Simulation summary

According to HSE06, CuPdBaSb2(1 0 0) [No. 129] (d_slab = 9.3 Å) (remark: doubtful: it includes the strain energy of another functional's geometry) has an E_surf of 0.67 J/m2.
According to HSEsol, Sn3NiPt2La3(10-10) [No. 189] (d_slab = 13.1 Å) has a workfunction of 2.84 eV.
According to r2SCAN, the neutral yttrium self-interstitial in InY4S2 [No. 11] (28-site supercell, all Δμ = 0 relative to the elemental phases) has a formation energy of 3.70 eV.
At the PBEsol level, an indium atom occupying a silicon lattice site in Zr3GeSi [No. 12] (1-in-6 replacement) shows a substitution energy of 2.08 eV.
According to HSE12s, an iron atom occupying a lead lattice site (site 2 of 2) in Pb3O4 [No. 55] (1-in-12 replacement) has a calculated largest eigenvalue gap in the neighborhood of the Fermi level of 1.988 eV, a calculated energy gap between occupied and unoccupied states of 1.988 eV, a total spin magnetic moment of the cell of 4 μB and a maximum local spin moment of 3.518 μB. Experiment gives undoped Pb3O4 (red lead, P42/mbc) a band gap of 2.14 eV.
According to vdW-DF2, Cd substituting for Al in In3Al2P5 [C2/m] (1 in 6) (remark: doubtful: it includes the strain energy of another functional's geometry) has a substitution energy of 1.14 eV.
According to PBEsol, a zinc atom occupying a magnesium lattice site in Cu5Mg [No. 216] (1-in-4 replacement) has a substitution energy of 0.69 eV.
According to PBEsol, W3La2O12 [No. 15] has a calculated largest eigenvalue gap in the neighborhood of the Fermi level of 3.790 eV and a calculated energy gap between occupied and unoccupied states of 3.790 eV.
At the MACE-MPA-0 (machine-learned potential) level, Ca4PBr5 [No. 12] shows an average volume per atom of 31.9 Å3/atom.
According to evGW0@r2SCAN, Cl substituting for Se (3-fold site) in Cs2BaCd2Se4 [C2/m] (1 in 12) has a calculated energy gap between occupied and unoccupied states of 1.152 eV.
At the SevenNet-l3i5 (machine-learned potential) level, the neutral strontium self-interstitial in ZnCuPtSr [No. 160] (32-site supercell, all Δμ = 0 relative to the elemental phases) shows a formation energy of 0.95 eV.
According to r2SCAN+SOC, a neutral zinc-on-gold antisite defect (site 5 of 5) in Zn3AgAu12 [No. 123] (32-site supercell, all Δμ = 0 relative to the elemental phases) (remark: doubtful: it includes the strain energy of another functional's geometry) has a formation energy of -0.15 eV.
At the HSE03 level, a (110)-oriented film of Au2MnMg (t ≈ 9 Å, outermost Mg atoms replaced with Cd) shows a net magnetic moment μ of 1.18 μB/atom.
At the rVV10 level, an indium atom occupying a zinc lattice site (8-fold site) in Zn4Mg6Ba [No. 187] (1-in-12 replacement) (remark: doubtful: it includes the strain energy of another functional's geometry) shows a substitution energy of -0.09 eV.
According to SevenNet-0 (machine-learned potential), ScSr2O3F [No. 129] has a frequency of the lowest Γ-point optical mode (negative values denote imaginary frequencies) of 23.60 cm^-1.
At the r2SCAN level, Y2RhAl4Ge2 [I4/mmm] shows an average volume per atom of 19.1 Å3/atom.